DFT results

## HgZn6O7 (R3), ion: Cu, by: interstitial, directions: 1
HSE06 (on a learned potential's structures, which DFT didn't relax again where its forces were small, with any size correction from that potential's own relaxations, and in HSE06's lattice) results
remark: here with no correction for the supercell's size
migration barrier for interstitial Cu along the easiest path, by HSE06: 1.43 eV

## Li8TaNb7O24 (R3)
a search for hops corrected in HSE06 (with a learned potential, which alone relaxed some or all structures) results
migration barrier for interstitial Cu along the easiest path, by HSE06: 1.20 eV

## Gd8V7O24 (P-1), ion: Cu, by: interstitial, directions: 1
a search for hops corrected in HSE06 (with a learned potential, which alone relaxed some or all structures) results
migration barrier for interstitial Cu along the easiest path, by HSE06: 3.71 eV

## Dy2Pd2O7 (Fd-3m), ion: Cu, by: interstitial, directions: 1
a search for hops corrected in HSE06 (with a learned potential, which alone relaxed some or all structures) results
migration barrier for interstitial Cu along the easiest path, by HSE06: 2.13 eV

## PrAlO3 (praseodymium aluminate) (R-3c), ion: Cu, by: interstitial, directions: 1
a search for hops corrected in HSE06 (with a learned potential, which alone relaxed some or all structures) results
migration barrier for interstitial Cu along the easiest path, by HSE06: 1.16 eV

## Mg3WO6 (Ia-3), ion: Cu, by: interstitial, directions: 1
a search for hops corrected in HSE06 (with a learned potential, which alone relaxed some or all structures) results
migration barrier for interstitial Cu along the easiest path, by HSE06: 0.63 eV

## lanthanum hafnium oxide pyrochlore, ion: Cu, by: interstitial, directions: 1
a search for hops corrected in HSE06 (with a learned potential, which alone relaxed some or all structures) results
migration barrier for interstitial Cu along the easiest path, by HSE06: 1.29 eV

## hexagonal gadolinium indate
a search for hops corrected in HSE06 (with a learned potential, which alone relaxed some or all structures) results
migration barrier for interstitial Cu along the easiest path, by HSE06: 0.58 eV

## Mg3Mn2O6 (C2/m), ion: Cu, by: interstitial, directions: 1
a search for hops corrected in HSE06 (with a learned potential, which alone relaxed some or all structures) results
migration barrier for interstitial Cu along the easiest path, by HSE06: 1.89 eV

## Ba3V2O8 (R-3m)
HSE06 (on a learned potential's structures, which DFT didn't relax again where its forces were small, with any size correction from that potential's own relaxations, and in HSE06's lattice) results
migration barrier for interstitial Cu along the easiest path, by HSE06: 0.34 eV

## β-calcium tetraborate, ion: Cu, by: interstitial, directions: 1
HSE06 (on a learned potential's structures, which DFT didn't relax again where its forces were small, with any size correction from that potential's own relaxations, and in HSE06's lattice) results
migration barrier for interstitial Cu along the easiest path, by HSE06: 1.48 eV

## Lu2Ge2O7 (Pnma)
a search for hops corrected in HSE06 (with a learned potential, which alone relaxed some or all structures) results
migration barrier for interstitial Cu along the easiest path, by HSE06: 1.47 eV

## orthorhombic gadolinium aluminate, ion: Cu, by: interstitial, directions: 1
a search for hops corrected in HSE06 (with a learned potential, which alone relaxed some or all structures) results
migration barrier for interstitial Cu along the easiest path, by HSE06: 0.62 eV

## corundum-type Mg4Ta2O9 (P-3c1), ion: Cu, by: interstitial, directions: 1
HSE06 (on a learned potential's structures, which DFT didn't relax again where its forces were small, with any size correction from that potential's own relaxations, and in HSE06's lattice) results
migration barrier for interstitial Cu along the easiest path, by HSE06: 1.75 eV

## YWN3 (R3c), ion: Cu, by: interstitial, directions: 1
a search for hops corrected in HSE06 (with a learned potential, which alone relaxed some or all structures) results
migration barrier for interstitial Cu along the easiest path, by HSE06: 0.89 eV

## Mg2TiGeO6 (R3), ion: Cu, by: interstitial, directions: 1
HSE06 (on a learned potential's structures, which DFT didn't relax again where its forces were small, with any size correction from that potential's own relaxations, and in HSE06's lattice) results
remark: here with no correction for the supercell's size
migration barrier for interstitial Cu along the easiest path, by HSE06: 0.79 eV

## beta-bismuth tantalate
HSE06 (on a learned potential's structures, which DFT didn't relax again where its forces were small, with any size correction from that potential's own relaxations, and in HSE06's lattice) results
migration barrier for interstitial Cu along the easiest path, by HSE06: 0.22 eV

## cubic perovskite LAO
HSE06 (on a learned potential's structures, which DFT didn't relax again where its forces were small, with any size correction from that potential's own relaxations, and in HSE06's lattice) results
remark: here with no correction for the supercell's size
migration barrier for interstitial Cu along the easiest path, by HSE06: 1.04 eV

## Al4Mo2O9 (P-3c1), ion: Cu, by: interstitial, directions: 1
a search for hops corrected in HSE06 (with a learned potential, which alone relaxed some or all structures) results
remark: here with no correction for the supercell's size
migration barrier for interstitial Cu along the easiest path, by HSE06: 2.38 eV

## Mg6TiO8 (C2)
HSE06 (on a learned potential's structures, which DFT didn't relax again where its forces were small, with any size correction from that potential's own relaxations, and in HSE06's lattice) results
migration barrier for interstitial Cu along the easiest path, by HSE06: 0.47 eV

## Mn6TiO8 (Fm-3m), ion: Cu, by: interstitial, directions: 1
HSE06 (on a learned potential's structures, which DFT didn't relax again where its forces were small, with any size correction from that potential's own relaxations, and in HSE06's lattice) results
migration barrier for interstitial Cu along the easiest path, by HSE06: 3.59 eV

## Lu2Mg3O6 (Cmc21)
a search for hops corrected in HSE06 (with a learned potential, which alone relaxed some or all structures) results
migration barrier for interstitial Cu along the easiest path, by HSE06: 1.90 eV

## BaBe3O4 (P-62c), ion: Cu, by: interstitial, directions: 1
a search for hops corrected in HSE06 (with a learned potential, which alone relaxed some or all structures) results
migration barrier for interstitial Cu along the easiest path, by HSE06: 1.58 eV

## Ce2ZrO6 (P21/m)
a search for hops corrected in HSE06 (with a learned potential, which alone relaxed some or all structures) results
migration barrier for interstitial Cu along the easiest path, by HSE06: 0.22 eV